DFT results

## supported 3-atom Zn cluster on adsorbate-free C54-TiSi2(001), lowest energy found, reactions with the surface allowed
r2SCAN+rVV10 results
remark: this method missed its lab check; may include a change of the surface itself; it reacts with the surface, and a lower structure may well be missing; the thin slab distorts; the surface is metastable, as it has a lower form
binding energy per atom against isolated adatoms (positive if bound): -0.16 eV

## supported Mg_4 cluster on θ-TaN(0001) terminated by a complete NH layer at the next N positions, lowest-energy geometry found, no chemical reaction with the support
RPBE results
remark: the same calculation in r2SCAN+rVV10 missed its lab check; rests on an intact structure that is metastable against reacting with the surface; an idealized termination
binding energy per atom against isolated adatoms (positive if bound): -0.20 eV
energy to detach one atom as an isolated adatom: -0.31 eV
energy per atom relative to the bulk metal: 0.49 eV
binding energy per atom against free atoms (positive if bound): 0.85 eV
energy to split into adsorbed clusters of 2 and 2 atoms: -0.58 eV

## cluster of 2 Fe atoms on Cu(111), lowest-energy geometry found, no chemical reaction with the support
RPBE results
remark: the same calculation in r2SCAN+rVV10 missed its lab check
binding energy per atom against isolated adatoms (positive if bound): 0.31 eV
energy to detach one atom as an isolated adatom: 0.62 eV
energy per atom relative to the bulk metal: 1.60 eV
binding energy per atom against free atoms (positive if bound): 2.67 eV

## Al_3 on W(110)-(2×1)-O (0.5 ML, threefold hollow sites), lowest energy found, reactions with the surface allowed
PBEsol results
remark: the same calculation in r2SCAN+rVV10 missed its lab check; it reacts with the surface, and a lower structure may well be missing
binding energy per atom against isolated adatoms (positive if bound): 0.64 eV
energy per atom relative to the bulk metal: -0.23 eV
binding energy per atom against free atoms (positive if bound): 4.04 eV

## Pt 3-mer on Si(111) with a complete CH3 termination of one CH3 on every top Si atom, lowest-energy geometry found, no chemical reaction with the support
rev-vdW-DF2 results
remark: the same calculation in r2SCAN+rVV10 missed its lab check; may include a change of the surface itself; includes the cost of undoing the adatoms' reaction with the surface; includes a reaction with the surface; rests on an intact structure that is metastable against reacting with the surface
binding energy per atom against isolated adatoms (positive if bound): -0.78 eV

## a 4-atom Sn cluster on monolayer WS2, lowest form found, unreacted with the surface
PBEsol results
remark: the same calculation in r2SCAN+rVV10 missed its lab check; the flat form isn't level
binding energy per atom against isolated adatoms (positive if bound): 1.60 eV
energy to detach one atom as an isolated adatom: 2.41 eV
energy to split into adsorbed clusters of 2 and 2 atoms: 2.53 eV

## cluster of 6 Bi atoms on Ag(111), lowest-energy geometry found, no chemical reaction with the support
r2SCAN+rVV10 results
remark: this method missed its lab check; a larger cell may hold a lower, longer shape
binding energy per atom against isolated adatoms (positive if bound): 0.46 eV
energy to detach one atom as an isolated adatom: 0.51 eV
binding energy per atom against free atoms (positive if bound): 2.89 eV
energy to split into adsorbed clusters of 4 and 2 atoms: 0.49 eV
energy to split into adsorbed clusters of 3 and 3 atoms: 0.15 eV

## cluster of 6 Fe atoms on the bare RuAl(110) surface, lowest-energy geometry found, no chemical reaction with the support
RPBE results
remark: the same calculation in r2SCAN+rVV10 missed its lab check; its magnetic state differs between methods
binding energy per atom against isolated adatoms (positive if bound): 0.24 eV
energy to detach one atom as an isolated adatom: 0.44 eV
energy per atom relative to the bulk metal: 0.46 eV
binding energy per atom against free atoms (positive if bound): 3.81 eV
energy to split into adsorbed clusters of 4 and 2 atoms: 0.73 eV
energy to split into adsorbed clusters of 3 and 3 atoms: 1.00 eV

## a 2-atom Re cluster on bare GaAs(110), lowest form found, unreacted with the surface
r2SCAN+rVV10 results
remark: this method missed its lab check; may include a change of the surface itself; an atom lies within the surface; rests on an intact structure that is metastable against reacting with the surface; the flat form isn't level
binding energy per atom against isolated adatoms (positive if bound): 0.67 eV
energy to detach one atom as an isolated adatom: 1.34 eV
energy per atom relative to the bulk metal: 3.46 eV
binding energy per atom against free atoms (positive if bound): 4.50 eV

## cluster of 4 Zn atoms on Ir(111), lowest-energy geometry found, no chemical reaction with the support
r2SCAN+rVV10 results
remark: this method missed its lab check; a larger cell may hold a lower, longer shape
binding energy per atom against isolated adatoms (positive if bound): 0.12 eV
energy to detach one atom as an isolated adatom: 0.09 eV
energy per atom relative to the bulk metal: -0.51 eV
binding energy per atom against free atoms (positive if bound): 2.19 eV
energy to split into adsorbed clusters of 2 and 2 atoms: 0.40 eV

## cluster of 6 Mg atoms on the bare InP(110) surface, lowest-energy geometry found, no chemical reaction with the support
HSE06+D3(BJ)//r2SCAN+rVV10 results
remark: the same calculation in r2SCAN+rVV10 missed its lab check; the intact adatom is only metastable; a larger cell may hold a lower, longer shape; the flat form isn't level
binding energy per atom against isolated adatoms (positive if bound): 0.04 eV

## 2-atom In nanocluster on a single-layer 1T-PtSe2 nanosheet, lowest-energy geometry found, no chemical reaction with the support
HSE06+D3(BJ)//r2SCAN+rVV10 results
remark: the same calculation in r2SCAN+rVV10 missed its lab check; the program warned about an electronic state
binding energy per atom against isolated adatoms (positive if bound): 0.02 eV
energy to detach one atom as an isolated adatom: 0.05 eV
binding energy per atom against free atoms (positive if bound): 1.85 eV

## Bi_6 supported on β-Si3N4 (10-10) with 4.5 NH2 per nm² and 4.5 NH per nm², lowest-energy geometry found, no chemical reaction with the support
rev-vdW-DF2 results
remark: the same calculation in r2SCAN+rVV10 missed its lab check
binding energy per atom against isolated adatoms (positive if bound): 2.02 eV
energy to detach one atom as an isolated adatom: 2.51 eV
binding energy per atom against free atoms (positive if bound): 2.36 eV
energy to split into adsorbed clusters of 4 and 2 atoms: 0.81 eV
energy to split into adsorbed clusters of 3 and 3 atoms: 1.59 eV

## a 4-atom Al cluster on bare Ge(100), with buckled dimers (p(2×2)), lowest form found, unreacted with the surface
r2SCAN+rVV10 results
remark: this method missed its lab check; the intact adatom is only metastable
binding energy per atom against isolated adatoms (positive if bound): 0.48 eV

## a 2-atom Sn cluster on Ru(0001), with a full layer of H in fcc hollows, lowest form found, unreacted with the surface
r2SCAN+rVV10 results
remark: this method missed its lab check; includes the adatoms' reaction with the surface's H
binding energy per atom against isolated adatoms (positive if bound): 0.05 eV
energy to detach one atom as an isolated adatom: 0.09 eV

## cluster of 4 indium atoms on a silanized, (101)-oriented α-cristobalite SiO2 substrate with 2.4 trimethylsilyloxy and 2.4 OH groups per square nanometre, lowest-energy geometry found, no chemical reaction with the support
HSE06+D3(BJ)//r2SCAN+rVV10 results
remark: the same calculation in r2SCAN+rVV10 missed its lab check; an atom lies within the surface; may include a change of the surface itself; includes the cost of raising sunken adatoms to the surface
binding energy per atom against isolated adatoms (positive if bound): 0.64 eV

## cluster of 2 Mg atoms on the bare TiN(100) surface, lowest-energy geometry found, no chemical reaction with the support
PBEsol results
remark: the same calculation in r2SCAN+rVV10 missed its lab check
binding energy per atom against isolated adatoms (positive if bound): 0.28 eV
energy to detach one atom as an isolated adatom: 0.56 eV
energy per atom relative to the bulk metal: 0.72 eV
binding energy per atom against free atoms (positive if bound): 1.00 eV

## a 4-atom Sb cluster on Al(111), lowest form found, unreacted with the surface
PBEsol results
remark: the same calculation in r2SCAN+rVV10 missed its lab check
binding energy per atom against isolated adatoms (positive if bound): -0.16 eV
energy to detach one atom as an isolated adatom: -0.29 eV
binding energy per atom against free atoms (positive if bound): 3.40 eV
energy to split into adsorbed clusters of 2 and 2 atoms: -0.15 eV

## cluster of 3 Mg atoms on Rh(111), lowest-energy geometry found, no chemical reaction with the support
RPBE results
remark: the same calculation in r2SCAN+rVV10 missed its lab check
binding energy per atom against isolated adatoms (positive if bound): 0.01 eV
energy to detach one atom as an isolated adatom: 0.06 eV
energy per atom relative to the bulk metal: -0.76 eV
binding energy per atom against free atoms (positive if bound): 2.09 eV

## 6-atom palladium cluster supported on the bare (10-10) surface of wurtzite ZnO, lowest-energy geometry found, no chemical reaction with the support
rev-vdW-DF2 results
remark: the same calculation in r2SCAN+rVV10 missed its lab check
binding energy per atom against isolated adatoms (positive if bound): 0.88 eV
energy to detach one atom as an isolated adatom: 1.20 eV
energy per atom relative to the bulk metal: 1.19 eV
binding energy per atom against free atoms (positive if bound): 2.83 eV
energy to split into adsorbed clusters of 4 and 2 atoms: 1.89 eV
energy to split into adsorbed clusters of 3 and 3 atoms: 1.81 eV

## Ta_5 cluster on 1L-MoSe2, lowest-energy geometry found, no chemical reaction with the support
r2SCAN+rVV10 results
remark: this method missed its lab check; a larger cell may hold a lower, longer shape; rests on an intact structure that is metastable against reacting with the surface
binding energy per atom against isolated adatoms (positive if bound): 2.71 eV
energy to detach one atom as an isolated adatom: 3.54 eV
energy per atom relative to the bulk metal: 3.09 eV
binding energy per atom against free atoms (positive if bound): 5.21 eV
energy to split into adsorbed clusters of 3 and 2 atoms: 5.33 eV

## 5-atom Re cluster on hydroxylated α-Al2O3(0001), with 15.3 bridging OH per nm², lowest-energy geometry found, no chemical reaction with the support
r2SCAN+rVV10 results
remark: this method missed its lab check; rests on an intact structure that is metastable against reacting with the surface
binding energy per atom against isolated adatoms (positive if bound): 3.32 eV
energy to detach one atom as an isolated adatom: 4.89 eV
energy per atom relative to the bulk metal: 3.86 eV
binding energy per atom against free atoms (positive if bound): 4.10 eV
energy to split into adsorbed clusters of 3 and 2 atoms: 6.11 eV

## a 5-atom Nb cluster on hydroxylated monoclinic HfO2(-111), with 2.3 terminal OH and 2.3 bridging OH per nm², lowest form found, unreacted with the surface
r2SCAN+rVV10 results
remark: this method missed its lab check; rests on an intact structure that is metastable against reacting with the surface
binding energy per atom against isolated adatoms (positive if bound): 1.81 eV
energy to detach one atom as an isolated adatom: 2.48 eV
energy per atom relative to the bulk metal: 2.16 eV
binding energy per atom against free atoms (positive if bound): 4.60 eV
energy to split into adsorbed clusters of 3 and 2 atoms: 3.27 eV